Calculated properties

Calculations on tetragonal Ag₄MgSc₃ (space group P4/mmm, no. 123) with r2SCAN yield a plasma frequency of 4.79 eV, a rms Fermi velocity of 5.03 ×10⁵ m/s, a resistivity times mean free path of 11.7 ×10⁻¹⁶ Ω m², a lowest plasma frequency of 4.69 eV, a highest plasma frequency of 4.83 eV and a resistivity times mean free path along best axis of 11.5 ×10⁻¹⁶ Ω m².
Calculations on monoclinic LuP₅O₁₄ (space group C2/c, no. 15) with r2SCAN yield a calculated band gap of 6.26 eV.